DFT results

bismuthinite (Bi$_{2}$S$_{3}$) (Pnma), [010]–[100] shear strain: +3.6%; rVV10; energy relative to the unstrained structure: 0.581 meV per atom; shear component of the stress tensor: 0.199 GPa
D03 Fe$_{3}$Al, (001)-plane biaxial strain: -1%; MEAM (force field); energy relative to the unstrained structure: 1.579 meV per atom; average in-plane stress (tensile positive): -2.052 GPa
ordered Mg$_{0.5}$Zn$_{0.5}$S$_{0.75}$Te$_{0.25}$ (R3m), (0001)-plane biaxial strain: -0.75%; r2SCAN; energy relative to the unstrained structure: 0.932 meV per atom; average in-plane stress (tensile positive): -0.862 GPa
Pt$_{2}$NiAl$_{3}$ (R3m), (11$\bar{2}$0)-plane biaxial strain: +1%; SevenNet-l3i5 (machine-learned potential); energy relative to the unstrained structure: 0.141 meV per atom; average in-plane stress (tensile positive): 0.135 GPa